| Compound | Symmetry | System | Method | Result |
|---|---|---|---|---|
| Ag5Sn | R32 | +3.6% biaxial strain in the (10-10) plane, other dimensions held | rVV10 | density of states within about 0.2 eV of the Fermi energy 0.286 states/eV per atom |
| Cd₅HgSe₄Te₂ | P3m1, No. 156 | - | rev-vdW-DF2 | theoretical E_gap 0.00 eV |
| AlGa₂Ir₃ | P4/mmm, No. 123 | - | HSE06 | density of states within about 0.2 eV of the Fermi energy 0.199 states/eV per atom; shear modulus (VRH average) 93.85 GPa; Young's modulus (Voigt–Reuss–Hill average) 250.4 GPa; second-order elastic constant C11 384.1 GPa; second-order elastic constant C12 187.0 GPa; second-order elastic constant C13 185.0 GPa |
| HInS₂ | R3m, No. 160 | - | DSH | theoretical E_gap 3.75 eV |